Computed values

Formula & Symmetry & Theory & Relative mass increase Δm/m_0 for the first Al uptake step [%] \\
\hline
TaVC & P3m1 & DFT (r2SCAN) & 5.5 \\
Y2Cu3Ga & Fmmm & DFT (r2SCAN) & 6.8 \\
Ti3InB4 & P-6m2 & DFT (r2SCAN) & 10.7 \\